Calculated properties

According to DFT-PBEsol, tetragonal HfRuRh$_2$B in P4/mmm has a basal-plane ρλ of 16.87 10⁻¹⁶ Ω m², a ρ × λ parallel to the c axis of 9.178 10⁻¹⁶ Ω m², a Poisson's ratio ν$_H$ in the Hill approximation of 0.282, a v$_L$ (polycrystal) of 5.908 km s⁻¹, a polycrystalline transverse sound velocity of 3.257 km s⁻¹ and a Debye characteristic temperature from elastic data of 453.6 K.